Simulation summary

We ran r2SCAN + spin-orbit coupling on monoclinic cadmium tetraphosphide (CdP4) (P21/c, no. 14) (remark: The undoped crystal's own electrons and holes change the coefficient by 10 μV/K or more up to 10¹⁹ per cm³ at 900 K, and the second set's often at heavier doping and lower temperature too. Those values hang on the gap, and on giving electrons and holes the same relaxation time. r2SCAN usually makes a gap too narrow. HSE06 gives these bands a gap of 1.03 eV) and found that its intrinsic Seebeck coefficient at 300 K is 367 μV/K, its intrinsic Seebeck coefficient at 600 K is 186 μV/K and its intrinsic Seebeck coefficient at 900 K is 135 μV/K.